Calculated properties

* molybdenum(VI) oxide (#157): r2SCAN meta-GGA static εr 16; vs observed: MoO3 (Pnma): static permittivity = 20 (300 K, average over directions)
* Na₂CdGeS₄ (#82): r2SCAN+rVV10 E_f -0.9 eV/atom
* Nb₂Pd (#164): r2SCAN meta-GGA volume per atom 17 A^3/atom
* Cs₂Sr₂BiAs (#99): DD-RSH-CAM with spin-orbit coupling computed DD-RSH-CAM minimum direct gap minus fundamental gap 0.00 eV